Computed values

1. cubic K₃Sb: r2SCAN+rVV10 elastic constant (C11) 20.0 GPa, elastic constant (C12) 14.0 GPa, elastic constant (C44) 17.4 GPa
2. BaCdPF (P4/nmm, no. 129): DFT-r2SCAN elastic constant (C11) 112 GPa, elastic constant (C12) 23.5 GPa, elastic constant (C13) 35.4 GPa, elastic constant (C33) 69.8 GPa, elastic constant (C44) 30.3 GPa, elastic constant (C66) 23.7 GPa
3. BaSrMgS₃ (Pnma, no. 62): r2SCAN+rVV10 elastic constant (C11) 85.1 GPa, elastic constant (C12) 34.2 GPa, elastic constant (C13) 34.1 GPa, elastic constant (C22) 92.1 GPa, elastic constant (C23) 26.7 GPa, elastic constant (C33) 84.8 GPa
4. MnPtTeO₆ (P-31c, no. 163): r2SCAN+U elastic constant (C11) 301 GPa, elastic constant (C12) 134 GPa, elastic constant (C13) 80.4 GPa, elastic constant (C33) 138 GPa, elastic constant (C44) 50.1 GPa, elastic constant (C15) -7.6 GPa
5. Ba3ZnIrO6 (C2/c): DFT-r2SCAN elastic constant (C46) -21.4 GPa
6. LaBiSe (I4/mmm): r2SCAN+rVV10 elastic constant (C11) 126 GPa, elastic constant (C12) 61.2 GPa, elastic constant (C13) 23.8 GPa, elastic constant (C33) 117 GPa, elastic constant (C44) 28.7 GPa, elastic constant (C66) 65.9 GPa
7. Sr₂YNi₂AlO₇ (Ima2, no. 46): r2SCAN+U elastic constant (C11) 205 GPa, elastic constant (C12) 66.8 GPa, elastic constant (C13) 58.7 GPa, elastic constant (C22) 231 GPa, elastic constant (C23) 64.1 GPa, elastic constant (C33) 261 GPa
8. FeAl₂Se₃S (P1, no. 1): DFT-r2SCAN elastic constant (C44) 35.6 GPa, elastic constant (C55) 35.3 GPa, elastic constant (C66) 32.8 GPa, elastic constant (C14) 1.0 GPa, elastic constant (C15) -2.9 GPa, elastic constant (C16) 1.8 GPa
9. Y₄As₃S (I4/mmm, no. 139): DFT-r2SCAN elastic constant (C11) 204 GPa, elastic constant (C12) 26.9 GPa, elastic constant (C13) 27.1 GPa, elastic constant (C33) 204 GPa, elastic constant (C44) 46.1 GPa, elastic constant (C66) 46.1 GPa
10. YSc2AlN (P4/mmm): DFT-r2SCAN elastic constant (C11) 213 GPa, elastic constant (C12) 64.1 GPa, elastic constant (C13) 43.3 GPa, elastic constant (C33) 230 GPa, elastic constant (C44) 75.7 GPa, elastic constant (C66) 98.1 GPa
11. Ba₂SiTe₂S₂ (P2₁/m, no. 11): r2SCAN+rVV10 elastic constant (C44) 20.5 GPa, elastic constant (C55) 22.2 GPa, elastic constant (C66) 13.7 GPa, elastic constant (C15) -12.4 GPa, elastic constant (C25) 0.2 GPa, elastic constant (C35) 7.5 GPa
12. CaFeOSe (Pnma, no. 62): DFT-r2SCAN elastic constant (C11) 142 GPa, elastic constant (C12) 32.9 GPa, elastic constant (C13) 32.5 GPa, elastic constant (C22) 117 GPa, elastic constant (C23) 58.9 GPa, elastic constant (C33) 82.8 GPa
13. SrCaCrNbO₆ (Pc, no. 7): r2SCAN+U elastic constant (C44) 102 GPa, elastic constant (C55) 97.1 GPa, elastic constant (C66) 105 GPa, elastic constant (C15) -1.5 GPa, elastic constant (C25) -2.3 GPa, elastic constant (C35) 5.4 GPa
14. Pb₂(PO₄)I (P2₁/c, no. 14): DFT-r2SCAN elastic constant (C11) 33.1 GPa, elastic constant (C12) 15.2 GPa, elastic constant (C13) 16.0 GPa, elastic constant (C22) 67.7 GPa, elastic constant (C23) 34.1 GPa, elastic constant (C33) 43.4 GPa
15. Sr₂SnSi₂ (Cmmm, no. 65): DFT-r2SCAN elastic constant (C44) 26.6 GPa, elastic constant (C55) 41.6 GPa, elastic constant (C66) 23.3 GPa
16. BaRuSi (Cmcm, no. 63): r2SCAN+rVV10 (remark: elastically unstable) elastic constant (C44) 3.5 GPa, elastic constant (C55) 56.7 GPa, elastic constant (C66) -4.5 GPa